First-principles data

According to HISS, CdMn3Se2Te2 in R3m (remark: not the ground state) has a maximum local spin moment of 4.657 μB.

According to r²SCAN, K3CrO4 in I-42m has a maximum local spin moment of 0.938 μB and a median energy of optical transitions of 6.954 eV.

According to HSE, IrCr2SbO8 in Cmmm (-1.5% uniaxial strain along [001]) (remark: doubtful) has a maximum local spin moment of 2.788 μB.

According to HLE17, InGa2TiP4 in P-42m has a maximum local spin moment of 0.986 μB.

At the LDA level, C6H8Cl6Cu2N4 in P-1 (-1.6% biaxial strain in the (001) plane) (remark: not the ground state) shows a maximum local spin moment of 0.064 μB.

At the WC level, Ca2MnO3 in Immm (+3.6% uniaxial strain along [010]) shows a maximum local spin moment of 4.512 μB.

According to r²SCAN, Cs3MoO8 in I-42m has a maximum local spin moment of 0.913 μB and a median energy of optical transitions of 10.06 eV.

According to PBE+U, Pb2NiAsO6 in I4/mmm has a maximum local spin moment of 1.800 μB.

At the LAK level, Ag2MnSeO6 in R3 (on the lattice of Ag2MnTeO6) shows a maximum local spin moment of 3.000 μB.

According to HSE06+D3(BJ), 2H-VS2 in P63/mmc has a maximum local spin moment of 1.138 μB.

According to HSE, Cu2FeAlO4 in P-3m1 (+3% biaxial strain in the (10-10) plane, other dimensions held) has a maximum local spin moment of 1.046 μB.

According to GGA-PBEsol, Rh2Ni3 in Immm (+0.75% biaxial strain in the (001) plane) (remark: doubtful) has a maximum local spin moment of 0.118 μB.

According to HSE, MnGe2O5 in P-1 (on the lattice of HgGe2O5) has a maximum local spin moment of 4.611 μB.

At the HSE level, Cd3MnS3Se in Amm2 (+2% biaxial strain in the (001) plane, other dimensions held) shows a maximum local spin moment of 4.503 μB.

According to HLE17, V2AgO6 in P-1 has a maximum local spin moment of 0.391 μB.

According to HSE03, MoSbF6 in R-3 has a maximum local spin moment of 2.625 μB.